Simulation summary

Calculations on thermal ALD of Ni on Ni(111) from NiCp(NO), then O3 (doses: 10 Pa for 2 s then 100 Pa for 10 s, with 5 s purges) with a mean-field microkinetic model on rev-vdW-DF2 (worse than guessing on published processes) (remark: this model missed its lab check; the growth of metal is probably false, as such processes give oxides; may miss an oxide, with no Hubbard U; the model has no sink for the precursor's carbon, so any that stays limits growth; saturation is unsure, as dense layers rebuild the surface; no growth of Ni, with solid C favoured; that may be false, as this functional puts deposition too far uphill) yield a net growth per cycle (GPC) of Ni at 200 °C of 0.0067 atoms/nm².
With transition-state theory on HSE06-D3(BJ)//r2SCAN+rVV10 with a ωB97M-V cluster correction, we obtain for the reaction GeH3SiH3(g) + H* → SiH3* + GeH4(g) (exchange with a surface group; the molecule's Si atom gives one of its own H atoms to the leaving group, and takes the surface's) at a surface Si atom on H-covered Si(111) (1.15 nm² cell) (remark: not checked against measurements) a log_10 k(800 °C) for barrier crossing by the adsorbed reactant (k in s⁻¹) of 3.4.
Calculations on a surface O atom (bonded to Ir, and to W of the adsorbate; 0.8 Å above the adsorbate-free surface's top heavy atom) beside reacted WOCl4 (split into Cl3OW (on Ir and O) and Cl (on Ir)) on Ir(111)-(2×2) with 0.25 ML of O in fcc sites (surface concentration Γ = 0.98 nm⁻²) with PBEsol ΔSCF on r2SCAN+rVV10 geometries (remark: its lab check passed, but had no case like this; other products may be lower) yield a BE(O 1s) relative to the Fermi edge with single-line experimental calibration of 530.53 eV.
Calculations on the third transition state in the aqueous cleavage of the Si-Si bond of SiH3-SiH3 (a cluster model of silicon) by NH3 (3 further explicit waters, etchant at 1 mol/L, direct path with no adduct; at this point: 2 H transfers) with ωB97M-V/SMD//B3LYP-D4 yield an IAO charge on the central Si atom of 0.97 e and a leaving-silicon IAO charge of -0.09 e.
Calculations on Al on Si's site next to N on O's site in Si2N2O [Cmc21] (in its lowest form at each charge) with DD-r2SCAN (remark: the pair may not be bound; the supercell may bias an open shell's anisotropy; not checked against measurements) yield an algebraically smallest eigenvalue of Pij, the elastic dipole tensor, in the -1 charge state with EF at the valence-band edge (positive if the crystal expands) of 7.9 eV, an intermediate principal component of the defect elastic dipole in charge state -1, Fermi energy at the valence-band maximum, positive for a defect that expands the host of 10.1 eV and a largest principal elastic dipole component, q = -1, Fermi level referenced to and set at the VBM (positive sign for lattice dilation) of 14.2 eV.
With DFT (r2SCAN), we obtain for the In-Ni complex formed by replacing two Ag atoms with one In and one Ni in Ag [Fm-3m] (5.03 Å pair in a 108-site cell, parent sites 5.03 Å apart, 2 host atoms common to both first shells) an In magnetic moment of 0.00 Bohr magnetons and a Ni magnetic moment of 0.00 Bohr magnetons.
Calculations on aqueous [Ru(C₃H₂O₄)₂(H₂O)₂]⁻ + C₃H₂O₄²⁻ ⇌ [Ru(C₃H₂O₄)₃]³⁻ + 2 H₂O (ligand, in any protonation state: malonate) with ωB97M-V/SMD//B3LYP-D4 with no outer waters (remark: this method missed its lab check; the method's mean absolute error on like measurements is 9.3 log units) yield a log10 of the association constant at 25 °C of 13.1 and a standard Gibbs energy of reaction (ΔrG°) at 25 °C of -75.0 kJ mol⁻¹.
With harmonic transition-state theory on r2SCAN+rVV10//rev-vdW-DF2, we obtain for the reaction Al(CH3)2Cl* → Al(CH3)2* + Cl* on Al-terminated γ-TiAl(110) precovered with 3.7 CH3CH(CH3)O per nm² (lateral cell area: 1.37 nm²) (remark: the same calculation in rev-vdW-DF2 missed its lab check on clean surfaces' barriers; the layer rearranges into a higher form than its reference, and a lower one may exist; the search may have missed a lower arrangement of the layer; any barrier to entering the layer is left out; no saddle, as the path falls straight to the products; the slab's lower magnetic state isn't used; may be too fast, as any rise to the separated fragments isn't counted) a log10 of the reactive sticking coefficient at 300 °C, neglecting site blocking by the layer of -3.6.
With DD-r2SCAN, we obtain for the C-vacancy pair (CN–VAl) in AlN (spin-polarized, total moment 1 μB at charge state -1 and 0 μB at charge state -2) (remark: one charge is never the lowest (negative U)) a ΔQ in the one-dimensional configuration coordinate diagram (-1/-2) of 1.18 amu^½ Å and a largest shift in atomic position between the relaxed -1 and -2 charge states of 0.14 Å.
Calculations on a Bi dopant on a Mg site (BiMg) in MgO (q = +3) with hybrid DFT (HSE06) yield an isotropic on-site force constant of Bi of 40.0 eV/Å².
Calculations on one H sitting in an O vacancy of amorphous In-W oxide having In:W = 5:1 (Q = -1, H coordination: 1 × W at 1.89 Å, 2 × In at 2.14, 2.38 Å, H to nearest O: 2.32 Å) with DFT (r2SCAN) (remark: a learned potential made the glass; this method's wavenumbers just missed their lab check) yield a highest hydrogen mode frequency, harmonic of 1404 cm^-1 and a Bader net charge on hydrogen of -0.50 e.
With LAK on r2SCAN geometries, we obtain for a Ga atom (neighbours O at 1.86, 1.87, 1.88 and 1.98 Å; H at 1.97 Å; nearest metal Ga at 2.91 Å; 1.97 Å from the defect) at an O vacancy holding one H (charge 0; as H on metal; the missing O was bonded to 3 Ga; nearest metals Ga at 1.5 Å, Ga at 1.7 Å, Ga at 2.7 Å, Ga at 2.8 Å and Ga at 3.4 Å) in am-Ga₂O₃ (remark: not checked against measurements; a learned potential made the glass; the isotropic part lacks core polarization; this form is never the stable one in HSE06) an isotropic hyperfine coupling a_iso of gallium-69 of 184 MHz, a ⁶⁹Ga hyperfine tensor eigenvalue closest to zero of 172 MHz, a ⁶⁹Ga hyperfine principal value (intermediate in magnitude) of 175 MHz and a largest-magnitude principal value of the ⁶⁹Ga hyperfine tensor of 206 MHz.
Calculations on an O atom (bonded to 1 H at 0.96 Å, 1 Ga at 1.85 Å and 1 Zn at 2.10 Å; bonded to the added H; 1.9 Å into the amorphous InGa3Zn2O8 from the interface) at a Ga vacancy with added H (charge -2; 1.6 Å into the amorphous InGa3Zn2O8 from the interface) in a stack of a-Al₂O₃/a-InGa₃Zn₂O₈ stack with hybrid DFT (HSE06) (remark: one small model of the interface; includes a wider rearrangement of the stack; atoms move off their sites) yield a q_IAO(O) in the ground state of -0.83 e.
Calculations on N hopping between interstitial positions in Re [P6₃/mmc] with DFT (r2SCAN) (remark: this method missed its lab check on diffusivities) yield a migration barrier for 3D diffusion without ZPE correction of 1.96 eV and a ZPE-corrected migration barrier for 3D diffusion of 1.93 eV.
Calculations on an added Re atom in TiB2 [P6/mmm] (having taken the site of one B, which it pushed off) with DFT (r2SCAN) yield a partial charge on rhenium from Bader analysis of -0.66 e, a Re magnetic moment of 0 Bohr magnetons, a defect relaxation volume of 27.6 Å^3, a shortest Re-B interatomic distance of 1.95 Å and a shortest Re-Ti interatomic distance of 2.51 Å.
Calculations on the aqueous oxidation of the Ge-Si bond of GeH2(OH)-SiH3 (a cluster model of SiGe) by peracetic acid with HF (3 further explicit waters, etchant at 1 mol/L, its parts already together, multistep oxidation) with LC-ωPBE-D3(BJ)/SMD//B3LYP-D4 (remark: this method missed its lab check; ωB97M-V's barriers for Ge and SiGe are far above those from measured etch rates) yield a Gibbs energy of activation at 25 °C taken as the largest increase from the reactants or any preceding minimum of 105.7 kJ mol⁻¹ and a log10 of the Eyring rate constant per bond (s⁻¹) at 25 °C and 1 M preassociated etchant of -5.7.
Calculations on a layer of atomic H on the TiN(100) surface (9.8 × 10¹⁴ H atoms/cm²) with rev-vdW-DF2 (remark: this method missed its lab check on pure metals; metastable, as a structure with two adatoms bonded lies lower) yield a mean E_ads per H vs. ½ H₂(g), negative = exothermic of 0.37 eV.
With binary-encounter-Bethe (BEB) theory on G0W0 levels//ωB97X-D3(BJ), we obtain for gaseous TeMeBr (name: bromo(methyl)tellurium) (remark: not checked against measurements) a total electron-impact ionization cross section at 70 eV of 13.2 Å², a total electron-impact ionization cross section at 100 eV of 12.2 Å², a total electron-impact ionization cross section at 200 eV of 8.94 Å², a total electron-impact ionization cross section at 500 eV of 4.95 Å² and a total electron-impact ionization cross section at 1000 eV of 2.93 Å².
With DFT (r2SCAN), we obtain for interstitial H near the interface of SiO2 on GaN(1-100) (2.9 Å into the amorphous SiO2 from interface 2, bonded to 1 O at charge +1, bonded to 2 Ga at charge -1, Fermi level at the VBM of GaN, against H2 molecules) (remark: one site in one model; not checked against measurements) a formation energy of the defect with charge q = 0 of 2.28 eV.
With a mean-field microkinetic model on RPBE//rev-vdW-DF2 (worse than guessing on published processes), we obtain for thermal (plasma-free) ALD of W on W(110), WCl₆ + SiH₄ chemistry (doses: 10 Pa for 2 s then 100 Pa for 10 s, with 5 s purges) (remark: this model missed its lab check; some by-products' volatility is assumed; no growth of W; that may be false, as this functional puts deposition too far uphill) a net growth per cycle (GPC) of W at 100 °C of 0.00 atoms/nm² and a net growth per cycle (GPC) of W at 200 °C of 0.00 atoms/nm².
With r2SCAN+rVV10, we obtain for InP(110) slab, initially bare, with I surface coverage of 12.2 atoms per square nanometre (A = 1.47 nm² per surface cell) (remark: a lower structure may exist; a rebuilt layer, which a real surface needn't reach; from a provisional projection) an average In-P back-bond ICOHP before surface modification (bonds that stay intact, surface In that receives 1 added I) of -4.36 eV and a mean ICOHP of the intact In–P back bonds after modification, for surface In bonded to 1 added I of -4.12 eV.
With r2SCAN+rVV10, we obtain for the Ni adatom on freestanding 1L-WS₂ (2H, biaxial strain ε = +4%) a q at EF = E_VBM + Eg/2 of 0.00 e.
Calculations on the dissociation step *RhCl(CO)₂ → *RhCl(CO) + *CO on Si/Rh(211) with 3.7 Si atoms per nm² already on the surface (lateral cell area: 1.07 nm²) with RPBE//rev-vdW-DF2 (remark: the clean surface's value is doubtful; the top lies below the separated reactants or products) yield a transition-state energy relative to that on the clean surface, both referenced to the gas phase of -0.23 eV.
Calculations on an In atom (bonded to 5 O; 3.51 Å from the defect) at an O vacancy holding two H (charge 0; as two H on metals; the missing O was bonded to 2 In and 1 Zn; nearest metals Zn at 2.0 Å, In at 2.2 Å, In at 2.5 Å, Zn at 2.7 Å and In at 3.5 Å) in a-In-Zn-O (cation ratio In:Zn = 5:1) with LAK on r2SCAN geometries (remark: such values missed their lab check, which had only other elements; a learned potential made the glass; includes a lasting rearrangement of the glass) yield a ¹¹⁵In NMR quadrupolar coupling parameter C_Q of -175 MHz.